Computed values

C₄S₆(100) surface in P2₁/c, no. 14; r2SCAN+rVV10; ionization potential: 5.82 eV
Y₂Ge₂O₇(110) surface in C2/m, no. 12; r2SCAN meta-GGA; ionization potential: 6.80 eV
Ca₃Na₂Si₃O₁₀(101̄) surface in C2/c, no. 15; r2SCAN meta-GGA; ionization potential: 4.91 eV
Na4UMo4O16 in I41/a, (101) surface; r2SCAN meta-GGA; ionization potential: 4.87 eV
ordered Hg₀.₂Cd₀.₈Te(112̄0) surface in R3m, no. 160; r2SCAN meta-GGA; ionization potential: 5.41 eV
TiGeO₄(100) surface in Cmmm, no. 65; r2SCAN meta-GGA; ionization potential: 7.83 eV
Nb₃Sr₂CsO₁₀(001) surface in P4/mmm, no. 123; r2SCAN meta-GGA; ionization potential: 4.43 eV
MgCu₂SiTeSe₃(010) surface in Pmn2₁, no. 31; r2SCAN meta-GGA; ionization potential: 4.99 eV
PbSb₂Te₄(0001) surface in R3̄m, no. 166; r2SCAN meta-GGA; ionization potential: 5.29 eV
Sb₂OSe₂(100) surface in C2/m, no. 12; r2SCAN+D4; ionization potential: 5.26 eV
Bi₃ErO₆(112̄0) surface in R3̄, no. 148; r2SCAN meta-GGA (remark: 4f levels left out); ionization potential: 4.78 eV
dolerophanite (Cu₂O₅S), (101̄) slab; r2SCAN+U; ionization potential: 7.55 eV